Compound; System; Functional; Remark; Result
OH-terminated amorphous SiO2 (4.1 OH nm⁻²); "reaction O-H* + MoO2Cl2 → O-MoO2Cl* + HCl at a full inhibitor layer of bis(dimethylamino)dimethylsilane (bound by SiMe2(NMe2)2 + H* → SiC4H12N* + C2H7N; 2.1 per nm²), cell footprint 1.45 nm², gas pressure set to 10 Pa"; transition-state theory on r²SCAN+rVV10; "not checked against measurements; one patch of a glass that a learned potential made; the slab has a lower form; with estimated vibrations"; "Arrhenius activation energy for reaction from the adsorbed state (400 °C) 0.86 eV; log10 of the prefactor of the reaction from the adsorbed state in s⁻¹ at 400 °C 13.2; log10 of the first-order rate constant for reaction of the adsorbed species, in s⁻¹, at 400 °C 6.8; log10(k_−1/s⁻¹) for the reverse step at 400 °C 11.2; lg of the reactive collision probability at the surface at 400 °C -4.3"
a-MoO3 surface (4.1 OH nm⁻²) representing the native oxide of molybdenum; reaction RuO4 → RuO4 (which only trades O with the surface, and is left with no bond to it), cell footprint 1.46 nm², gas pressure set to 10 Pa; transition-state theory on ωB97M-V//r²SCAN+rVV10; "r2SCAN+rVV10 missed its lab check on sticking probabilities; an upper limit; from a constrained structure, not a true saddle; one patch of a glass that a learned potential made; with estimated vibrations"; "Arrhenius activation energy for reaction from the adsorbed state (250 °C) 1.49 eV; log10 of the first-order rate constant for reaction of the adsorbed species, in s⁻¹, at 250 °C -1.2; log10 of the forward rate per site in s⁻¹ at 250 °C, ignoring the reverse reaction -8.6"
OH-terminated amorphous HfO2 (6.7 OH nm⁻²); "reaction C4H10N* + H2O → BuNH2 + OH* at a full inhibitor layer of butylamine (bound by BuNH2 + OH* → C4H10N* + H2O; 4.2 per nm²), cell footprint 1.19 nm², gas pressure set to 10 Pa"; transition-state theory on r²SCAN+rVV10; "this method missed its lab check on layers' densities and losses; a higher saddle may lie on the way; a lower path may exist; an unconfirmed saddle; one patch of a glass that a learned potential made; with estimated vibrations"; "Arrhenius activation energy for reaction from the adsorbed state (250 °C) 1.08 eV; log10 of the prefactor of the reaction from the adsorbed state in s⁻¹ at 250 °C 15.7; log10 of the first-order rate constant for reaction of the adsorbed species, in s⁻¹, at 250 °C 5.3; log10(k_−1/s⁻¹) for the reverse step at 250 °C 6.4; lg of the reactive collision probability at the surface at 250 °C -3.8"
clean TiN(100); "reaction [C4H9S]* + Mo(NMe2)4 → NMe2* + [C4H9S]Mo(NMe2)3 (Mo(NMe2)4 = tetrakis(dimethylamido)molybdenum) at a full inhibitor layer of butanethiol (bound by BuSH → C4H9S* + ½ H2; 5.6 per nm²), less one molecule per cell,, cell footprint 1.78 nm², gas pressure set to 10 Pa"; transition-state theory on r²SCAN+rVV10; "not checked against measurements; from a constrained structure, not a true saddle; its electronic state is in doubt; the reference layer relaxed to a lower form; with estimated vibrations"; "Arrhenius activation energy for reaction from the adsorbed state (250 °C) 3.68 eV; log10 of the prefactor of the reaction from the adsorbed state in s⁻¹ at 250 °C 8.0; log10 of the first-order rate constant for reaction of the adsorbed species, in s⁻¹, at 250 °C -27.5; lg of the reactive collision probability at the surface at 250 °C -40.7"
OH-terminated amorphous Al2O3 (7.2 OH nm⁻²); "reaction [C2H5O]* + Mo(cht)(CO)3 → [C2H5O]Mo(cht)(CO)2* + CO (Mo(cht)(CO)3 = tricarbonyl(cycloheptatriene)molybdenum) at a full inhibitor layer of ethanol (bound by EtOH + OH* → C2H5O* + H2O; 5.4 per nm²), cell footprint 1.11 nm², gas pressure set to 10 Pa"; transition-state theory on HSE06-D3(BJ)//r²SCAN+rVV10; "not checked against measurements; a spectator ligand has slipped on or left its metal; an unconfirmed saddle; one patch of a glass that a learned potential made; the slab has a lower form; with estimated vibrations"; "Arrhenius activation energy for reaction from the adsorbed state (250 °C) 2.53 eV; log10 of the first-order rate constant for reaction of the adsorbed species, in s⁻¹, at 250 °C -12.6; log10(k_−1/s⁻¹) for the reverse step at 250 °C 7.2; lg of the reactive collision probability at the surface at 250 °C -25.2"
clean copper (111) surface; "reaction HfCl4 → HfCl3* + Cl* at a full inhibitor layer of diethyl sulfide (bound by Et2S → C4H9S* + ½ H2; 2.7 per nm²), cell footprint 1.48 nm², gas pressure set to 10 Pa"; transition-state theory on rev-vdW-DF2//r²SCAN+rVV10; "not checked against measurements; a higher saddle may lie on the way; the inhibitors move aside, over an unknown barrier; with estimated vibrations"; "Arrhenius activation energy for reaction from the adsorbed state (250 °C) 0.37 eV; log10 of the first-order rate constant for reaction of the adsorbed species, in s⁻¹, at 250 °C 9.5; log10(k_−1/s⁻¹) for the reverse step at 250 °C 11.4; log10 of the forward rate per site in s⁻¹ at 250 °C, ignoring the reverse reaction 2.9"
bare Ru(0001); "reaction RuCpEt(CO)2 → Ru(C5H5)Et(CO)* + CO* (RuCpEt(CO)2 = dicarbonyl(cyclopentadienyl)(ethyl)ruthenium) at a full inhibitor layer of bis(dimethylamino)dimethylsilane (bound by SiMe2(NMe2)2 → SiC6H17N2* + ½ H2; 1.9 per nm²), less one molecule per cell,, 1.57 nm² cell, gas at 10 Pa"; transition-state theory on rev-vdW-DF2//r²SCAN+rVV10; "not checked against measurements; an unconfirmed saddle; with estimated vibrations"; "Arrhenius activation energy for reaction from the adsorbed state (250 °C) 0.07 eV; log10 of the first-order rate constant for reaction of the adsorbed species, in s⁻¹, at 250 °C 12.4; log10(k_−1/s⁻¹) for the reverse step at 250 °C 4.6; lg of the reactive collision probability at the surface at 250 °C 0.0"
amorphous Si3N4 with 4.3 NH2 and 4.3 NH per nm²; "reaction N-H* + MoCl5 → N-MoCl4* + HCl at a full inhibitor layer of benzoic acid (bound by PhCOOH + NH2* → C7H5O2* + NH3; 4.3 per nm²), less one molecule per cell,, 1.16 nm² cell, gas at 10 Pa"; transition-state theory on optB88-vdW//r²SCAN+rVV10; "not checked against measurements; its edge-sharing tetrahedra may be unusually reactive; one patch of a glass that a learned potential made; the slab has a lower form; with estimated vibrations"; "Arrhenius activation energy for reaction from the adsorbed state (400 °C) 2.02 eV; log10 of the first-order rate constant for reaction of the adsorbed species, in s⁻¹, at 400 °C -4.4; log10(k_−1/s⁻¹) for the reverse step at 400 °C 8.3; lg of the reactive collision probability at the surface at 400 °C -15.7"
amorphous Ta2O5 with 4.7 OH per nm², carrying the product of O-H* + Ru(tmm)(CO)3 → O-Ru(CO)3(tmm·H)*; reaction Ru(CO)3(tmm·H)* + H2 → RuH(CO)3(tmm·H)* + H* (with that H on an atom that held the fragment, and then RuC7H8O3 leaves to the gas), 1.27 nm² cell, gas at 10 Pa; transition-state theory on optB88-vdW//r²SCAN+rVV10; "not checked against measurements; one patch of a glass that a learned potential made; the slab has a lower form"; "Arrhenius activation energy for reaction from the adsorbed state (250 °C) 1.06 eV; log10 of the first-order rate constant for reaction of the adsorbed species, in s⁻¹, at 250 °C 1.1; log10(k_−1/s⁻¹) for the reverse step at 250 °C 0.4; Arrhenius activation energy for desorption of the gaseous product at 250 °C 1.14 eV; 250 °C desorption rate constant of the gaseous product, as log10(k/s⁻¹) 8.2; lg of the reactive collision probability at the surface at 250 °C -9.5"
native oxide of tungsten, modeled as amorphous WO3 with 4.1 OH per nm²; reaction O-H* + Ru(cymene)(chd) → O-Ru(chd)(cymene·H)* (Ru(cymene)(chd) = (1,3-cyclohexadiene)(p-cymene)ruthenium), cell footprint 1.46 nm², gas pressure set to 10 Pa; transition-state theory on optB88-vdW//r²SCAN+rVV10; "r2SCAN+rVV10 missed its lab check on sticking probabilities; a lower path may exist; an electron probably moves on adsorption; one patch of a glass that a learned potential made; the adsorbed molecule is an ion"; "Arrhenius activation energy for reaction from the adsorbed state (250 °C) 1.73 eV; log10 of the first-order rate constant for reaction of the adsorbed species, in s⁻¹, at 250 °C -3.1; log10 of the forward rate per site in s⁻¹ at 250 °C, ignoring the reverse reaction -4.7"
(2×1) oxygen-covered Mo(110) surface (½ ML in threefold sites); reaction RuO4 → RuO3* + O*, cell footprint 1.12 nm², gas pressure set to 10 Pa; transition-state theory on optB88-vdW//r²SCAN+rVV10; "r2SCAN+rVV10 missed its lab check on sticking probabilities; a higher saddle may lie on the way; includes a rearrangement of the surface; other bonds change too; the adsorbed molecule has a nearly broken bond"; "Arrhenius activation energy for reaction from the adsorbed state (250 °C) 0.40 eV; log10 of the first-order rate constant for reaction of the adsorbed species, in s⁻¹, at 250 °C 9.4; log10 of the forward rate per site in s⁻¹ at 250 °C, ignoring the reverse reaction 4.3"
clean tungsten (110) surface; "reaction HfCp(NMe2)3 → C11H22HfN3* + H* (by C-H scission; HfCp(NMe2)3 = (cyclopentadienyl)tris(dimethylamido)hafnium) at a full inhibitor layer of benzaldehyde (bound by benzaldehyde → C7H5O* + ½ H2; 2.0 per nm²), cell footprint 1.48 nm², gas pressure set to 10 Pa"; transition-state theory on r²SCAN+rVV10; "not checked against measurements; an unconfirmed saddle; with estimated vibrations"; "Arrhenius activation energy for reaction from the adsorbed state (250 °C) 0.72 eV; log10 of the prefactor of the reaction from the adsorbed state in s⁻¹ at 250 °C 8.2; log10 of the first-order rate constant for reaction of the adsorbed species, in s⁻¹, at 250 °C 1.3; lg of the reactive collision probability at the surface at 250 °C -9.3"
Cu2O(100) with 5.6 bridging OH/nm² (model of native copper oxide); reaction O-H* + Ru(PhEt)(Et-chd) → O-Ru(PhEt)(Et-chd·H)* (Ru(PhEt)(Et-chd) = (1-ethyl-1,4-cyclohexadiene)(ethylbenzene)ruthenium), cell footprint 1.43 nm², gas pressure set to 10 Pa; transition-state theory on r²SCAN+rVV10; "this method missed its lab check on sticking probabilities; a lower path may exist; crowded by its periodic images"; "Arrhenius activation energy for reaction from the adsorbed state (250 °C) 1.61 eV; log10 of the prefactor of the reaction from the adsorbed state in s⁻¹ at 250 °C 12.6; log10 of the first-order rate constant for reaction of the adsorbed species, in s⁻¹, at 250 °C -3.0; log10 of the forward rate per site in s⁻¹ at 250 °C, ignoring the reverse reaction -6.9"